Simulation summary

tetragonal BaPtGe3 (barium platinum germanide) in No. 107, (100) face, thickness t = 6.8 Å by DFT-r2SCAN → E_vac − EF 3.65 eV
tetragonal intermetallic BaZn3Ga in No. 107, (100) face, thickness t = 6.7 Å by DFT (LDA) → E_vac − EF 3.45 eV
V5Sb4 in I4/m, (110) surface, 20.7 Å film by DFT-r2SCAN → E_vac − EF 4.41 eV
MnAl2Ge (manganese aluminum germanide), slab model of the (001) surface, ca. 8 Å thick, in the ordered crystal's own setting by DFT-PBEsol → E_vac − EF 3.75 eV
orthorhombic HfTiTe4 (hafnium titanium telluride) in No. 74, (110) face, thickness t = 8.3 Å by DFT-r2SCAN → E_vac − EF 5.14 eV
tetragonal intermetallic Hf2Ni2Au in No. 127, (100) face, thickness t = 3.5 Å by DFT (LDA) → E_vac − EF 4.26 eV
tetragonal intermetallic MgLa2Y in No. 99, (110) face, thickness t = 7.8 Å by HISS → E_vac − EF 3.00 eV
hexagonal LiC6 (lithium carbide) in No. 191, (10-10) face, thickness t = 7.5 Å by DFT (LDA) → E_vac − EF 5.75 eV